Simulation summary

Formula	Symmetry	System	Method	Remark	Result
GaInAs2	P3m1	1 + 1 superlattice	r2SCAN0	-	volume per atom 25.1 Å³ per atom
Pd2Pt2W	C2/m	-	TPSS	-	density of electronic states g(E) within roughly 0.4 eV on either side of the Fermi level 0.735 states/eV per atom
NbGaSrBaO6	R-3m	2 + 2 superlattice	N12	-	calculated energy band gap 3.37 eV
Ni4MoV	Pmmn	2 + 2 superlattice	r²SCAN	-	D_calc 9.140 g/cm³; average nearest-neighbor distance 2.507 Å; a 3.603 Å; lattice parameter b 7.579 Å; c-axis lattice parameter 5.079 Å; average distance d_avg from V to the 12 nearest atoms 2.535 Å
diindium monoxide	-	sheet, two layers, turned 180°, In over In	r2SCAN+D3(BJ)	-	a 3.176 Å; average nearest-neighbor distance 2.411 Å; z_max − z_min of the atomic positions 9.906 Å; center-to-center interlayer distance 6.747 Å
Ag2SiSTe2	Cmc2_1	-	MS-B86bl	-	conduction-band effective mass 0.16 m₀
Pt3Rh3Mg4In2	Pmma	2 + 2 superlattice	r²SCAN	-	average distance d_avg from Pt to the 8 nearest atoms 2.748 Å
In6AuAgLa2	P4mm	2 + 2 superlattice	GGA-PBEsol	doubtful: differences from other cells or methods may come from unequal k-meshes, smearings or other settings	density of electronic states g(E) within roughly 0.4 eV on either side of the Fermi level 0.354 states/eV per atom
PtNiLa2Ge4	C2/m	2 + 2 superlattice	GGA-PBEsol	-	density of electronic states g(E) within roughly 0.4 eV on either side of the Fermi level 0.430 states/eV per atom
Zn2Cs2AsP	P-6m2	1 + 1 superlattice	r²SCAN	-	volume per atom 29.5 Å³ per atom
Cr2Mn3Al	P4/mmm	-	WC	-	density of electronic states g(E) within roughly 0.4 eV on either side of the Fermi level 0.872 states/eV per atom
Cr3Si-type triniobium aluminide	-	-	r²SCAN	-	density of electronic states g(E) within roughly 0.4 eV on either side of the Fermi level 1.221 states/eV per atom